Within PET-OMat-S (machine-learned potential), SnGe (space group P6_3mc, No. 186) (+1.6% uniaxial strain along [11-20], other dimensions held) is found to have an energy relative to the unstrained cell of 1.812 meV/atom and a uniaxial stress, positive in tension of 1.298 GPa.